initially clean Ru(0001) after adsorption of 11.9 O atoms per nm², removal of one surface atom as Ru(g), in-plane supercell area: 0.76 nm2
functional: RPBE//r2SCAN+rVV10
remark: not checked against measurements; an upper bound
removal energy at the easiest site found, with any ligands taken from the surface: 7.25 eV

gaseous InMe3(C2H4), name: (ethylene)trimethylindium
functional: PBE0-D3(BJ)//ωB97X-D3(BJ)
remark: not checked against measurements
vertical ionization potential: 8.49 eV
IE_ad: 7.56 eV
adiabatic electron affinity (EA_a): 0.44 eV
vertical electron detachment energy of the anion: 1.71 eV

gas-phase dissociative ionization e⁻ + Sb(vinyl)Cl2 → Sb(vinyl)Cl⁺ + Cl + 2 e⁻
functional: PBE0-D3(BJ)//ωB97X-D3(BJ)
remark: not checked against measurements
thermodynamic threshold energy at 0 K: 11.11 eV

gas-phase reaction ZnH(OtBu) → ZnH(OH) + Me2C=CH2
functional: PBE0-D3(BJ)
remark: not checked against measurements
reaction enthalpy ΔHr at T = 298 K: 60.9 kJ/mol
reaction entropy change at 298 K, 1 bar: 167 J/(mol K)

α-quartz SiO2 (space group P3221), Sn on Si's site next to interstitial H, charge 0, spin 1/2, about C1 symmetry, nucleus: Sn with 3 O at 1.94 to 2.01 Å, part of the defect and with the most spin
functional: DD-PBE0 on HSE06 geometries
spin density integrated over the atom's Voronoi cell: 0.508 electrons

amorphous form of InGaZnO4, O atom (bonded to 1 In, 1 Ga and 1 Zn; 2.83 Å from the defect) at interstitial H (charge -1; as H on metal; nearest metals Ga at 1.6 Å, Ga at 2.1 Å, Zn at 3.3 Å, In at 3.3 Å and Ga at 3.3 Å)
functional: r²SCAN
remark: such values missed their lab check; a learned potential made the glass; usually not the lowest form at this charge
C_Q (e²qQ/h) of ¹⁷O: 3.52 MHz
ηQ: 0.68

V_O + Cl near the interface of a-Al2O3 on bixbyite In2O3(001), z = 1.9 Å into amorphous Al2O3, with z = 0 at interface 1
functional: HSE06
remark: one site in one model; includes a wider rearrangement of the stack; a lower structure may be missing; not checked against measurements
reaction energy of defect passivation against Cl2 molecules, with EF half the band gap below the conduction band edge of bixbyite-structured In2O3 (negative for an exothermic reaction): 0.86 eV
passivation reaction energy (negative if exothermic) from HCl, releasing 1/2 H2 (Fermi level at mid-gap of bixbyite In2O3): 1.84 eV

monoclinic HfO2 (space group P21/c), Ag on Hf's site
functional: DD-RSH-CAM
nearest-neighbour Ag–O distance, charge state -2: 2.05 Å
distance of the Ag atom from the lattice site, charge -2: 0.47 Å
nearest-neighbour Ag–O distance, charge state -3: 2.25 Å
distance of the Ag atom from the lattice site, charge -3: 0.10 Å

fourth transition state in the aqueous cleavage of the Si-O bond of SiF3-OSi(OSiH3)3 (a cluster model of SiO2) by HF, 3 further explicit waters, etchant at 1 mol/L, associative path; at this point: Si-O breaks and H transfer
functional: B3LYP-D4/C-PCM
silicon–oxygen separation along the bond to the leaving group: 3.054 Å
absolute value of the imaginary frequency: 49 cm-1

Re2Al (space group I4/mmm), migration of a lattice Al atom into a neighboring V_Al site, jump distance 2.98 Å, fractional displacement (-1, 0, 0)
functional: r2SCAN + a wind-force scattering model
remark: this method missed its lab check; the calculated sign isn't robust; its sign is often wrong in transition metals
wind effective charge–resistivity product K for current along the hop direction (negative if the atom is pushed with the electrons): 18 μΩ·cm

an isolated pair of neutral N and Tl atoms, lowest electronic state found, head-on collision, by centre-of-mass energy
functional: scalar-relativistic ωB97M-V
remark: not checked against measurements; lacks spin-orbit coupling, which matters here
internuclear separation at closest approach for E = 1 eV: 1.677 Å
internuclear separation at closest approach for E = 3 eV: 1.561 Å
internuclear separation at closest approach for E = 10 eV: 1.363 Å
internuclear separation at closest approach for E = 30 eV: 1.156 Å
internuclear separation at closest approach for E = 100 eV: 0.910 Å

thermal ALD of Mo on Mo(321) from MoO2Br2, then CH3OH, doses: 10 Pa for 2 s then 100 Pa for 10 s, with 5 s purges
functional: a mean-field microkinetic model on optB88-vdW//rev-vdW-DF2 (worse than guessing on published processes)
remark: this model missed its lab check; every site acts as a step edge in the model; saturation is unsure, as dense layers rebuild the surface; no growth of Mo, with solid MoO2 favoured; that may be false, as this functional puts deposition too far uphill
net Mo GPC at 100 °C: 0.00 atoms/nm²
net Mo GPC at 300 °C: 0.00 atoms/nm²
net Mo GPC at 400 °C: 0.00 atoms/nm²

NO/TiN(100), N/Ti-terminated surface, periodic surface cell of 1.07 square nanometres
functional: optB88-vdW//rev-vdW-DF2
remark: not checked against measurements; the surface itself rearranges
average adsorption energy per adsorbate at a coverage of 13.0 nm⁻² (negative if bound): -1.60 eV
average adsorption energy per adsorbate at a coverage of 14.9 nm⁻² (negative if bound): -1.49 eV

gaseous BH2(OtBu), name: (tert-butoxy)borane
functional: CCSD(T)//ωB97X-D3(BJ)
remark: not checked against measurements
vertical ionization potential: 10.72 eV
IE_ad: 9.94 eV

a-InGaZnO (In:Ga:Zn = 1:2:1), In atom (with a share of the trapped electrons; neighbours O at 2.10, 2.30, 2.37 and 2.59 Å; nearest metal In at 2.76 Å; 1.81 Å from the defect) at an O vacancy (charge 0; the missing O was bonded to 3 In; nearest metals In at 1.8 Å, In at 2.0 Å, In at 2.6 Å, Ga at 3.4 Å and Ga at 4.0 Å)
functional: r²SCAN
remark: such values missed their lab check, which had only other elements; a learned potential made the glass; includes a lasting rearrangement of the glass
¹¹⁵In nuclear quadrupole coupling constant (C_Q): -362 MHz
ηQ: 0.51

MgCp2 adsorbed on bare NiSi(010), in the setting Pnma, whose b is the shortest axis, undissociated, 0.89 molecules/nm²
functional: r2SCAN+rVV10
remark: partly dissociated, with a bond stretched by over 18%; the thin slab distorts; the surface is metastable, as it has a lower form; at best metastable, as a reacted form is lower in r2SCAN+rVV10
surface deformation energy: 0.19 eV
E_def(adsorbate): 2.90 eV
interaction energy of the deformed adsorbate and surface: -4.77 eV
E_ads,nl (nonlocal dispersion part of the adsorption energy): -0.74 eV